Calculated properties

zinc-blende gallium(III) arsenide, point defect Au$_{Ga}$, charge 0, spin 1, about C3v symmetry, nucleus: As with 4 Ga at 2.45 to 2.47 Å, 6.19 Å from the atom with the most spin, mean of 6 alike by r²SCAN on HSE06 geometries (remark: the ground state is unsure; sensitive to the k-mesh; rough, as it's sensitive to the k-mesh; the sign means little, as η is near 1) → quadrupole coupling eQVzz/h of ⁷⁵As 8.58 MHz